Relaxed structures from a DFT study of the aqueous equilibrium [Hg(C2H7NO)(H2O)3]²⁺ + C2H7NO ⇌ [Hg(C2H7NO)2]²⁺ + 3 H2O; ligand, in any protonation state: ethanolamine

They can include metastable forms and fragments. Learned potentials proposed many of the starting structures.

A dissolved species (4 C, 16 H, 1 Hg, 2 N and 3 O atoms, charge +2, singlet), relaxed in B3LYP-D4 in a continuum of water:
26
pbc="F F F"
Hg 1.212 0.604 0.277
N 0.761 0.695 2.34
C -0.512 -0.004 2.682
C -0.493 -1.46 2.262
O -0.357 -1.545 0.836
H 0.7 1.685 2.604
H 1.544 0.299 2.874
H -0.662 0.055 3.77
H -1.33 0.535 2.184
H -1.436 -1.929 2.584
H 0.346 -1.989 2.742
N 1.699 0.364 -1.763
C 0.595 0.464 -2.765
C -0.529 -0.538 -2.552
O -1.362 -0.226 -1.434
H 2.163 -0.549 -1.847
H 2.418 1.064 -1.981
H 1.04 0.288 -3.756
H 0.208 1.492 -2.736
H -1.156 -0.517 -3.456
H -0.122 -1.558 -2.448
O -0.897 2.225 -0.225
H 0.017 -2.405 0.593
H -1.151 -0.799 -0.669
H -1.412 2.289 0.594
H -1.283 1.46 -0.708

A dissolved species (4 C, 18 H, 1 Hg, 2 N and 4 O atoms, charge +2, singlet), relaxed in B3LYP-D4 in a continuum of water:
29
pbc="F F F"
Hg 0.297 -0.594 -0.294
N 1.682 0.598 -1.382
C 1.485 2.075 -1.431
C 0.101 2.472 -1.914
O -0.265 1.851 -3.147
H 1.677 0.221 -2.336
H 2.615 0.395 -1.006
H 1.646 2.48 -0.423
H 2.26 2.483 -2.099
H -0.665 2.166 -1.186
H 0.066 3.57 -2.001
N -0.894 -1.988 0.787
C -0.329 -2.622 2.011
C 0.265 -1.614 2.978
O -0.65 -0.587 3.359
H -1.752 -1.477 1.026
H -1.179 -2.718 0.126
H -1.141 -3.19 2.494
H 0.454 -3.328 1.703
H 1.123 -1.099 2.517
H 0.634 -2.158 3.863
O -0.614 1.286 1.337
O -1.353 -0.564 -2.363
H -1.139 -1.324 -2.927
H -0.775 0.72 2.127
H -1.4 -0.968 3.842
H 0.328 2.138 -3.859
H -0.988 0.218 -2.835
H -1.493 1.558 1.032

A dissolved species (4 C, 14 H, 1 Hg, 2 N and 2 O atoms, charge +2, singlet), relaxed in B3LYP-D4 in a continuum of water:
23
pbc="F F F"
Hg -0.207 -1.026 0.343
N -2.188 -0.519 0.893
C -2.412 0.945 1.054
C -1.385 1.562 1.99
O -0.048 1.371 1.519
H -2.412 -1.015 1.764
H -2.815 -0.898 0.175
H -3.424 1.101 1.459
H -2.354 1.403 0.057
H -1.434 1.083 2.981
H -1.606 2.633 2.109
N 1.727 -1.713 -0.174
C 2.501 -0.76 -1.019
C 1.71 -0.332 -2.239
O 0.533 0.352 -1.796
H 2.234 -1.907 0.697
H 1.624 -2.616 -0.654
H 2.749 0.11 -0.395
H 3.434 -1.248 -1.335
H 1.435 -1.209 -2.847
H 2.339 0.337 -2.85
H -0.123 0.371 -2.51
H 0.123 1.976 0.779

A dissolved species (4 C, 16 H, 1 Hg, 2 N and 3 O atoms, charge +2, singlet), relaxed in B3LYP-D4 in a continuum of water:
26
pbc="F F F"
Hg -0.023 0.276 2.049
N 0.756 -1.683 1.921
C 1.974 -1.849 1.078
C 1.807 -1.227 -0.298
O 1.612 0.189 -0.222
H -0.001 -2.279 1.565
H 0.949 -2.01 2.874
H 2.816 -1.384 1.61
H 2.177 -2.925 0.97
H 0.92 -1.635 -0.805
H 2.694 -1.461 -0.906
N -0.35 1.787 -1.438
C -1.545 1.042 -1.932
C -2.368 0.465 -0.794
O -1.648 -0.467 0.006
H 0.351 1.155 -0.985
H -0.612 2.51 -0.754
H -1.179 0.251 -2.602
H -2.161 1.741 -2.514
H -3.267 -0.002 -1.228
H -2.694 1.267 -0.115
O -0.775 2.132 2.186
H -0.634 2.442 3.095
H 2.451 0.631 -0.017
H 0.129 2.262 -2.213
H -1.38 -1.229 -0.532

A dissolved species with 12 outer waters (4 C, 38 H, 1 Hg, 2 N and 14 O atoms, charge +2, singlet), relaxed in B3LYP-D4 in a continuum of water:
59
pbc="F F F"
Hg 0.611 0.517 0.288
N -1.108 1.124 1.347
C -1.296 2.589 1.459
C -0.046 3.291 1.974
O 1.091 3.034 1.154
H -1.048 0.663 2.265
H -1.903 0.691 0.841
H -2.134 2.79 2.143
H -1.563 2.968 0.462
H 0.205 2.93 2.983
H -0.248 4.372 2.034
N 2.304 -0.255 -0.698
C 2.687 0.466 -1.934
C 1.518 0.606 -2.893
O 0.472 1.355 -2.274
H 3.068 -0.229 0.003
H 2.09 -1.249 -0.874
H 3.064 1.457 -1.644
H 3.5 -0.084 -2.43
H 1.138 -0.388 -3.18
H 1.87 1.118 -3.804
H -0.409 1.003 -2.565
H 0.998 3.466 0.261
O 3.415 2.43 2.416
H 4.089 3.09 2.193
H 2.603 2.712 1.926
O -0.957 -2.393 -3.118
H -0.372 -2.582 -3.868
H -1.661 -3.057 -3.184
O -0.471 -1.224 3.049
H -0.707 -1.681 3.87
H 0.478 -1.456 2.876
O -2.899 -0.25 -0.406
H -2.642 -0.063 -1.337
H -3.753 -0.745 -0.437
O 2.035 -1.982 2.314
H 2.732 -1.31 2.138
H 1.825 -2.365 1.434
O -1.359 -2.287 0.635
H -1.852 -1.549 0.2
H -1.13 -1.943 1.532
O 1.169 -2.898 -0.208
H 0.215 -2.724 -0.006
H 1.224 -3.836 -0.441
O -1.836 0.161 -2.919
H -2.348 0.446 -3.692
H -1.554 -0.772 -3.101
O -5.11 -1.89 -0.395
H -4.646 -2.667 0.006
H -5.803 -1.652 0.24
O 3.975 -0.099 1.628
H 4.915 -0.291 1.758
H 3.837 0.836 1.934
O -3.558 -3.942 0.599
H -2.723 -3.42 0.697
H -3.783 -4.234 1.495
O 0.918 3.901 -1.375
H 0.709 3.027 -1.787
H 0.164 4.472 -1.587

A dissolved species with 12 outer waters (4 C, 42 H, 1 Hg, 2 N and 16 O atoms, charge +2, singlet), relaxed in B3LYP-D4 in a continuum of water:
65
pbc="F F F"
Hg 1.242 -0.041 0.667
N 2.57 1.043 -0.569
C 2.5 2.524 -0.655
C 1.098 3.096 -0.777
O 0.319 2.539 -1.834
H 2.455 0.622 -1.509
H 3.522 0.779 -0.253
H 2.959 2.947 0.25
H 3.116 2.826 -1.518
H 0.533 2.915 0.147
H 1.193 4.188 -0.904
N 0.034 -1.43 1.708
C 0.559 -2.124 2.909
C 1.201 -1.2 3.93
O 0.36 -0.131 4.352
H -0.842 -0.92 1.93
H -0.209 -2.146 0.997
H -0.28 -2.673 3.365
H 1.31 -2.86 2.586
H 2.107 -0.737 3.504
H 1.515 -1.814 4.792
O 0.621 1.818 2.454
O -0.719 0.105 -1.192
H -0.347 -0.587 -1.79
H 0.444 1.194 3.198
H -0.547 -0.464 4.568
H 0.804 2.559 -2.702
H -0.386 0.972 -1.525
H -0.264 2.13 2.161
O -2.226 -0.963 4.641
H -2.781 -0.451 5.248
H -2.47 -0.651 3.736
O 1.696 2.242 -4.125
H 1.159 2.207 -4.931
H 1.918 1.302 -3.914
O 5.175 0.388 0.504
H 5.42 -0.543 0.379
H 5.9 0.884 0.092
O -1.913 2.592 1.588
H -2.365 3.287 2.089
H -2.054 2.812 0.631
O -2.279 3.088 -1.077
H -2.538 4.003 -1.262
H -1.393 2.98 -1.494
O 2.316 -0.246 -3.174
H 3.099 -0.713 -3.499
H 1.622 -0.938 -3.038
O 0.322 -1.999 -2.629
H 0.263 -2.58 -1.836
H -0.418 -2.301 -3.21
O -2.9 -3.227 -1.343
H -3.643 -3.791 -1.081
H -3.123 -2.31 -1.035
O -2.531 -0.049 2.093
H -2.906 -0.335 1.23
H -2.342 0.911 1.969
O -3.193 -0.661 -0.528
H -2.328 -0.283 -0.844
H -3.886 -0.128 -0.947
O -0.354 -3.429 -0.354
H -0.079 -4.335 -0.15
H -1.298 -3.49 -0.642
O -1.912 -2.977 -3.913
H -2.441 -2.332 -4.408
H -2.386 -3.095 -3.056

A dissolved species with 12 outer waters (4 C, 46 H, 1 Hg, 2 N and 18 O atoms, charge +2, singlet), relaxed in B3LYP-D4 in a continuum of water:
71
pbc="F F F"
Hg -0.495 -0.502 0.251
N 0.751 0.544 -1.097
C 0.538 1.994 -1.335
C -0.578 2.255 -2.335
O -0.371 1.586 -3.577
H 0.719 0.05 -1.993
H 1.716 0.39 -0.748
H 0.306 2.488 -0.382
H 1.485 2.41 -1.713
H -1.539 1.899 -1.943
H -0.653 3.344 -2.487
N -1.728 -1.577 1.601
C -1.161 -2.677 2.418
C 0.218 -2.396 2.982
O 0.299 -1.209 3.779
H -2.156 -0.853 2.201
H -2.505 -1.959 1.025
H -1.873 -2.892 3.231
H -1.087 -3.574 1.786
H 0.94 -2.254 2.168
H 0.541 -3.27 3.57
O 0.379 1.113 2.262
O -1.162 -0.976 -3.619
H -1.458 -1.211 -4.511
H 0.302 0.386 2.918
H -0.188 -1.327 4.609
H 0.54 1.768 -3.926
H -0.873 -0.024 -3.68
H -0.325 1.766 2.485
O 0.963 -2.747 -0.441
H 1.162 -2.572 -1.391
H 1.801 -2.589 0.042
O -2.818 1.098 -0.02
H -3.233 0.834 0.827
H -3.149 0.498 -0.726
O -3.705 -2.684 -0.163
H -4.621 -2.664 0.154
H -3.666 -2.005 -0.878
O 3.123 -0.801 3.371
H 2.195 -0.866 3.676
H 3.184 0.092 2.965
O 2.997 1.613 1.925
H 3.281 2.485 2.236
H 2.012 1.579 2.044
O 2.183 1.928 -4.413
H 2.328 1.79 -5.361
H 2.641 1.174 -3.967
O -2.302 3.742 0.311
H -3.115 4.264 0.243
H -2.557 2.824 0.045
O 3.321 -2.201 1.026
H 4.059 -2.827 1.068
H 3.259 -1.787 1.927
O 3.536 0.163 -0.361
H 3.536 -0.721 0.075
H 3.457 0.804 0.382
O -1.66 2.866 2.794
H -1.896 3.326 1.946
H -1.573 3.556 3.469
O 3.328 -0.193 -3.081
H 3.494 0 -2.127
H 4.182 -0.474 -3.442
O -3.399 -0.695 -2.04
H -4.137 -0.525 -2.644
H -2.603 -0.819 -2.619
O -3.259 0.635 2.712
H -4.045 0.656 3.277
H -2.763 1.467 2.901
O 1.353 -2.217 -3.133
H 2.027 -1.504 -3.179
H 0.497 -1.794 -3.367
